Simulation summary

r²SCAN run on Co15Cu2Lu2 (No. 166) finished: theoretical density = 9.51 g/cm^3, ΔE vs. competing phases = 31 meV atom⁻¹, atomisation energy per atom = 4.66 eV/atom, DOS at EF = 0.65 per eV per atom